{"formula": "bare (100) face of TiN", "case": "C atom (in C3H8N; bonded to 3 H and C) of the adsorbed product of the step Zr(NEtMe)4 → Zr(NEtMe)3* + NEtMe*, coverage 0.86 per nm²", "xc": "r²SCAN on r²SCAN+rVV10 geometries", "remark": "the product may have lower forms", "C Bader charge (ground state) [e]": 0.04}
{"formula": "amorphous Ga-Zn oxide (Ga:Zn = 5:1)", "case": "Ga atom (neighbours O at 1.85, 1.88 and 1.89 Å; H at 1.56 Å; nearest metal Ga at 2.92 Å; 1.56 Å from the defect) at interstitial H (charge -1; as H on metal; nearest metals Ga at 1.6 Å, Ga at 2.6 Å, Ga at 2.7 Å, Ga at 2.8 Å and Zn at 2.9 Å)", "xc": "HSE06 ΔSCF on r²SCAN geometries", "remark": "not checked against measurements; a learned potential made the glass; usually not the lowest form at this charge; without the cell's charged background, about 0.2 eV higher per unit of positive charge", "Ga 2p core-level shift (CLS) from the mean Ga binding energy in the pristine film [eV]": 0.16}
{"formula": "bare Pnma-NiSi(010) (shortest cell edge along b)", "case": "C atom (bonded to H, N and C, and to Si of the surface) of intact adsorbed pyrrole, coverage 0.89 per nm²", "xc": "r²SCAN+rVV10", "remark": "the thin slab distorts; the surface is metastable, as it has a lower form", "r(C-H) [angstrom]": 1.09, "r(C-N) [angstrom]": 1.54, "C–C bond length [angstrom]": 1.57, "d(C–Si_surf) [angstrom]": 1.93, "height above the topmost non-hydrogen atom of the adsorbate-free surface [angstrom]": 1.6}
{"formula": "V_C near the SiO2/4H-SiC(1-100) interface", "case": "1.2 Å into the 4H-SiC from interface 2, at a site bonded to 4 Si", "xc": "HSE06", "remark": "one site in one model; the carrier is trapped on other atoms nearby; involves a charge that breaks a bond of the interface's own; this method missed its lab check; includes rebonding", "configuration coordinate displacement ΔQ for the 0/-2 transition [amu^½ Å]": 14.4}
{"formula": "H2F3⁻ attack on a Si(OSiH3)(OH)F-OSiH3 cluster representing SiO2 with Si–O bond rupture in aqueous medium", "case": "3 further explicit waters, etchant at 1 mol/L, associative path", "xc": "r²SCAN-D4/SMD//B3LYP-D4", "remark": "this method missed its lab check", "relative Gibbs energy of the pre-reactive complex (25 °C, separated reactants as zero) [kJ mol⁻¹]": 9.0, "Gibbs free energy change at 25 °C from the separated reactants to transition state 1 (Si-F bond-forming step) [kJ mol⁻¹]": 26.9, "ΔG for forming the first intermediate, an adduct, from the separate reactants at 25 °C [kJ mol⁻¹]": 6.9, "ΔG(separated reactants → adduct Int2) at 25 °C [kJ mol⁻¹]": 27.8, "G(TS3, Si-O breaking) − ΣG(isolated reactants) at 25 °C [kJ mol⁻¹]": 30.9, "ΔG of the product complex vs. separated reactants (25 °C) [kJ mol⁻¹]": -8.1}
{"formula": "MgSe4Zn3", "sg": "P-43m, No. 215", "case": "Pt incorporated on the Zn sublattice, an ordered alloy", "xc": "G0W0@r²SCAN + r²SCAN relaxation energies", "remark": "spin-orbit coupling matters here, and is left out; less sure for a partly filled d or f shell; a charge may not be stable; the host's gap may be too narrow; not converged with the cell's size; not checked against measurements", "transition level ε(2-/-) measured from the VBM [eV]": 2.57}
{"formula": "aqueous conversion of [Te(C4H3O6)(OH)4]⁻ (octahedral, singlet, ligand bound by 2 alcohol O, protonated at carboxyl O) to [Te(C4H3O6)(OH)4]⁻ (octahedral, singlet, ligand bound by 1 alcohol O and 1 carboxyl O, protonated at alcohol O)", "case": "ligand, in any protonation state: L-tartrate", "xc": "ωB97M-V/SMD//B3LYP-D4 with 12 explicit outer waters and a learned potential's vibrations", "remark": "not checked against measurements; unsure by about 10 kJ/mol", "ΔG° at 25 °C [kJ mol⁻¹]": 3.0}
{"formula": "interstitial H at the Σ5 (310)[001] symmetric tilt grain boundary in diamond-cubic Si", "case": "charge 0, one solute atom per 0.94 nm²", "xc": "r²SCAN", "remark": "not checked against measurements", "E_seg,min (from a bulk Si interstitial site, negative if bound) [eV]": -0.52}
{"formula": "Dy2O3", "sg": "Ia-3, No. 206", "case": "Bi incorporated on the Dy sublattice, on the 8a site with 6 O neighbours at a mean 2.28 Å, with the pure elements as reservoirs", "xc": "HSE06", "remark": "the guest's 4f shell is frozen; not checked against measurements", "formation energy ΔEf with the Fermi level at the center of the bandgap [eV]": 6.64, "preferred defect charge q with the electron chemical potential at mid-gap [e]": 0.00, "formation energy at the VBM for charge state +2 [eV]": 2.91, "formation energy at the VBM for charge state 0 [eV]": 6.64, "formation energy at the VBM for charge state -2 [eV]": 16.19}
{"formula": "reaction Hf(NH3)Cp2Cl2* → Hf(HCl)(NH2)Cp2Cl* on Hf/N-terminated HfN(100)", "xc": "RPBE//rev-vdW-DF2", "remark": "the barrier may be far too high, as the path may not begin at the reactant's lowest pose; only an estimate, as no saddle converged", "ETS − EIS, with the adsorbed reactant as initial state [eV]": 2.59}
{"formula": "h-BN", "sg": "P63/mmc", "case": "Al on B's site next to Al on B's site, at the measured lattice, charge +1, spin 1/2, about C2 symmetry, nucleus: B with 3 N at 1.43 to 1.47 Å, 3.89 Å from the atom with the most spin, mean of 2 alike", "xc": "DD-PBE0 on HSE06 geometries", "isotropic component of the boron-11 hyperfine interaction [MHz]": 2.14, "¹¹B anisotropic hyperfine constant b (A∥ = a + 2b) [MHz]": 1.40, "CQ(¹¹B) [MHz]": 3.72, "spin density integrated over the atom's Voronoi cell [electrons]": 0.005}
{"formula": "splitting of chemisorbed MoOBr3 into adsorbed MoOBr2 and a bromine adatom on Si-terminated Mo5Si3(110)", "xc": "optB88-vdW//rev-vdW-DF2", "remark": "this method puts whole depositions too far uphill", "ΔEr (each adsorbed species calculated separately) [eV]": -0.85}
{"formula": "C-type O3Y2", "case": "Al incorporated on the Y sublattice complexed with N incorporated on the O sublattice, charge +3, C1 symmetry, local vibrational mode: the 3rd highest of 6", "xc": "r²SCAN", "remark": "its lab check passed, but had no case like this", "harmonic frequency ω [1/cm]": 711, "harmonic LVM frequency (defect nitrogen as ¹⁵N instead of ¹⁴N) [1/cm]": 710}
{"formula": "InGaZnO4 quenched into the amorphous state at 3 K ps⁻¹", "case": "O atom (bonded to 2 Ga and 1 Zn; 2.61 Å from the defect) at an O vacancy holding one H (charge -1; as H on metal; the missing O was bonded to 2 Ga and 2 Zn; nearest metals Ga at 1.6 Å, Zn at 1.7 Å, Zn at 2.0 Å, Ga at 2.5 Å and Zn at 3.4 Å)", "xc": "r²SCAN", "remark": "not checked against measurements; a learned potential made the glass; it may ionize in a larger cell; metals trap two of the electrons, and in HSE06 such forms are almost never as stable as charge +1; without the cell's charged background, about 0.2 eV higher per unit of positive charge; with the core hole its sign may differ", "initial-state chemical shift of the O 1s binding energy from its mean in the defect-free film [eV]": 0.21, "defect-induced initial-state shift in the O 1s binding energy of the same atom [eV]": 0.11}
{"formula": "GaN", "case": "B incorporated on the Ga sublattice complexed with O incorporated on the N sublattice, charge +1, Cs symmetry, atom: the defect's O, with 3 Ga as neighbours", "xc": "r²SCAN", "on-site IFC along the stiffest principal axis (rest of the lattice fixed) [eV/Å²]": 17.5, "on-site IFC (intermediate axis, other atoms fixed) [eV/Å²]": 16.8, "smallest eigenvalue of the on-site force-constant matrix with all other atoms held fixed [eV/Å²]": 6.08}
{"formula": "NTa", "sg": "P-6m2, No. 187", "case": "WC-type structure, in shear on (11-20) along [0001], other stresses relaxed", "xc": "GGA-PBEsol", "remark": "not checked against measurements; in r2SCAN an instability sets in before the peak", "critical engineering shear strain at the stress peak [%]": 23}
{"formula": "α-quartz GeO2", "sg": "P3121", "case": "Hf on Ge's site next to a vacancy of Ge, charge -1, spin 1/2, about C1 symmetry, nucleus: Ge with 4 O at 1.70 to 1.78 Å, 4.01 Å from the atom with the most spin", "xc": "r²SCAN on HSE06 geometries", "remark": "the isotropic part lacks core polarization", "isotropic ⁷³Ge hyperfine constant [MHz]": -0.72, "anisotropic ⁷³Ge hyperfine coupling constant b (A∥ = a + 2b) [MHz]": -0.20}
{"formula": "atomic N adsorbed on Al/Cu-terminated η2-CuAl(001) (axes b < c < a)", "xc": "rev-vdW-DF2", "net Bader charge of the adsorbate [e]": -1.95, "adsorbate-induced work function change, one adsorbate per 1.23 nm² [eV]": 0.12, "top harmonic vibrational frequency of the adsorbed species [1/cm]": 725}
{"formula": "Si0.5Ge0.5(100)-2×1 passivated with one chlorine atom per dimer atom", "case": "recoil ejection of GeCl from the surface, kick 50° from the outward normal at a random open azimuth to the group GeCl as a whole, which has 2 Ge-Ge and 1 Ge-Si bonds to the surface and whose Ge lies 2.05 Å below the highest atom, 1.22 nm² cell at 0 K, one trajectory after a recoil of 8.153 eV", "xc": "r²SCAN molecular dynamics", "perpendicular kinetic energy E⊥ of GeCl at 216.6 fs [eV]": 1.12, "perpendicular kinetic energy E⊥ of GeCl at 254.24 fs [eV]": 0.94, "perpendicular kinetic energy E⊥ of GeCl at 293.99 fs [eV]": 0.66, "perpendicular kinetic energy E⊥ of GeCl at 345.49 fs [eV]": 0.44, "perpendicular kinetic energy E⊥ of GeCl at 405.11 fs [eV]": 0.39}
{"formula": "hydroxylated α-Al2O3(0001), with 15.3 bridging OH per nm²", "case": "reaction O-H* + (O)2SiHCl* → (O)3SiH* + HCl (later ligand exchange; following O-H* + SiHCl3 → O-SiHCl2* + HCl and then O-H* + O-SiHCl2* → (O)2SiHCl* + HCl; the grafted Si is bonded to two O of the surface), 1.37 nm² cell", "xc": "HSE06-D3(BJ)//r²SCAN+rVV10", "remark": "not checked against measurements", "reaction energy to the separated products [eV]": 0.90}
{"formula": "Ag", "sg": "Fm-3m, No. 225", "case": "free-standing [110] NW (diameter 2.29 nm), 69 atoms per repeat", "xc": "r²SCAN", "N(EF) [states/(eV atom)]": 0.300}
{"formula": "gas-phase proton-transfer reaction Ta(CH3O)2(NH2)3 + NH3 → Ta(CH3O)(NH2)4 + CH3OH", "xc": "r²SCAN-D4//ωB97X-D3(BJ)", "remark": "the same calculation in ωB97M-V missed its lab check on activation energies; the saddle lies below the separated products", "enthalpy of the singlet transition state relative to the separated reactants at 298 K [kJ mol⁻¹]": 35.5}
{"formula": "amorphous In-Zn oxide (In:Zn = 1:5)", "case": "O atom (of a hydroxyl; neighbours Zn at 1.97 Å (which has 4 O), Zn at 2.13 Å (4 O), In at 2.30 Å (5 O); H at 1.006 Å; 1.01 Å from the defect) at interstitial H (charge -1; as a hydroxyl; nearest metals Zn at 2.3 Å, Zn at 2.3 Å, Zn at 2.5 Å, Zn at 2.5 Å and In at 2.6 Å)", "xc": "HSE06 ΔSCF on r²SCAN geometries", "remark": "a learned potential made the glass; it may ionize in a larger cell; metals trap two of the electrons, and in HSE06 such forms are almost never as stable as charge +1; without the cell's charged background, about 0.2 eV higher per unit of positive charge", "O 1s core-level shift (CLS) from the mean O binding energy in the pristine film [eV]": 1.44}
{"formula": "GaN (P63mc) at a doping level of 2.7×10²¹ cm⁻³ (6.25% substitution of Ga by Hg)", "case": "periodic array of neutral dopants, at the undoped r2SCAN lattice, no spin-orbit coupling", "xc": "HSE06 on r²SCAN geometries", "remark": "not checked against measurements; the valence band edge is ill-defined", "calculated center energy of the second-lowest minority-spin in-gap band relative to Ev [eV]": 1.09, "calculated lower edge of the second-lowest minority-spin impurity band in the band gap relative to the VBM [eV]": 0.67, "calculated top of the second-lowest minority-spin impurity band in the band gap, measured from the valence-band maximum [eV]": 1.39, "fractional occupancy of the second-lowest impurity band in the band gap, minority spin [%]": 11, "Hg character of the second-lowest minority-spin in-gap impurity band [%]": 20, "projected weight on the mercury dopant's neighbours of the second-lowest minority-spin impurity band in the band gap [%]": 65}
{"formula": "the reaction CH3F* → CH3* + F* on Al/Ru-terminated RuAl(110)", "xc": "harmonic transition-state theory on r²SCAN+rVV10//rev-vdW-DF2", "remark": "the same calculation in rev-vdW-DF2 missed its lab check on barriers; the saddle is mainly another motion than the bond's breaking; the slab's lower magnetic state isn't used; further bonds break past the saddle", "log₁₀ of the forward rate constant kf (s⁻¹) at 200 °C": 7.7, "log₁₀ of the forward rate constant kf (s⁻¹) at 300 °C": 8.5, "log₁₀ of the forward rate constant kf (s⁻¹) at 400 °C": 9.0, "common logarithm of the rate constant of the back reaction in s⁻¹ per site, at 300 °C and unit coverages": -4.8, "reactive sticking coefficient at 300 °C (log10)": -3.0}
{"formula": "reaction TiCpCl3* → TiCl3* + (Cp)* on Si-terminated C54-TiSi2(111) precovered with 17.6 Ti per nm²", "case": "1.36 nm² cell", "xc": "harmonic transition-state theory on rev-vdW-DF2", "remark": "this method missed its lab check on clean surfaces' barriers; DFT didn't follow the whole path; may be too fast, as any rise to the separated fragments isn't counted", "reactive sticking coefficient at 300 °C (log10)": 0.0}
{"formula": "MoOCl4 adsorbed on Si-terminated Mo3Si(110) precovered with 5.2 I per nm²", "case": "1.35 nm² cell", "xc": "RPBE//rev-vdW-DF2", "remark": "the same calculation in rev-vdW-DF2 missed its lab check on clean surfaces", "adsorption energy ΔE_ads (exothermic negative) [eV]": -0.47}
{"formula": "CO2 on the fluorinated (111) surface of bixbyite In2O3 carrying 3.4 bridging F atoms per nm²", "case": "coverage 0.56 per nm², intact", "xc": "ωB97M-V//r²SCAN+rVV10", "remark": "not checked against measurements; a bond of the surface opens", "adsorbate binding energy Eb (more negative = stronger binding) [eV]": -0.54}
{"formula": "hexagonal La2O3", "case": "Bi incorporated on the La sublattice, charge +1, spin 1/2, about C3v symmetry", "xc": "DD-PBE0 on HSE06 geometries", "remark": "this charge is never the stable one", "total spin-up minus spin-down population of the Bi atoms [electrons]": 0.19, "total spin-up minus spin-down population of the La atoms [electrons]": 0.00, "total spin-up minus spin-down population of the O atoms [electrons]": 0.80}
{"formula": "amorphous SiO2 with 4.1 OH/nm²", "case": "band of the bend of OH bonded to Hf and Si (the lower in wavenumber of 2 such; one mode per cell) at the reacting site before the step (O)2HfCl2* + H2O → (O)2HfCl(OH)* + HCl (earlier: HfCl4 binds at O-H and loses Cl as HCl, then the grafted group loses Cl as HCl to another O-H), 1.5 nm² cell", "xc": "GGA-PBEsol", "remark": "such values missed their lab check in r2SCAN+rVV10; one small patch, and a learned potential made the glass; less sure, as it couples to atoms that were held", "harmonic frequency ω [1/cm]": 527}
{"formula": "CMo2", "sg": "Pbcn, No. 60", "case": "V_C–N complex, N next to 6 Mo", "xc": "r²SCAN+rVV10 on rescaled r²SCAN geometries", "remark": "not checked against measurements; the lowest interstitial has a host atom off its site, which may take a high barrier to reach; in the undisturbed crystal it would dissolve less, bind to vacancies more strongly and perhaps move faster", "binding energy of interstitial nitrogen to the vacancy excluding ZPE (positive for attraction) [eV]": 2.06, "Eb(N–vacancy) for interstitial N (positive = bound, incl. r²SCAN ZPE) [eV]": 2.05}
{"formula": "Zr", "sg": "P6_3/mmc, No. 194", "case": "vacancy-trapped boron, B next to 6 Zr, including the vacancy's formation, B taken from α-rhombohedral B", "xc": "r²SCAN+rVV10 on rescaled r²SCAN geometries", "remark": "not checked against measurements; a site further from the vacancy may bind it more", "dissolution energy neglecting zero-point vibrations [eV]": 1.82}